First-principles data

With DD-PBE0 on HSE06 geometries, we obtain for a substitutional palladium impurity at the tin site (Pd$_{\mathrm{Sn}}$) in tetragonal rutile SnO$_{2}$ (charge +1, spin 1/2, about C2v symmetry, nucleus: Sn with 6 O at 2.06 to 2.07 Å, 3.71 Å from the atom with the most spin, mean of 2 alike) (remark: the isotropic part lacks core polarization) an isotropic ¹¹⁹Sn hyperfine coupling a of 3.59 MHz and an axial ¹¹⁹Sn hyperfine coupling b (A∥ = a + 2b) of -0.49 MHz.